First-principles data

## alpha-quartz silicon dioxide (P3$_{2}$21), complex of a carbon substitutional on oxygen and a tin substitutional on silicon, charge -1, C1 symmetry, local vibrational mode: the only one, mainly a stretch of Si-C, in a phonon gap
HSE06 at r2SCAN's lattice results
remark: its lab check passed, but had no case like this
harmonic wavenumber: 967 cm-1